| Compound | Symmetry | Functional | Formation energy [eV/atom] |
|---|---|---|---|
| InAl3Ga2N6 | Cm, no. 8 | MACE-MPA-0 (machine-learned potential) | -0.9 |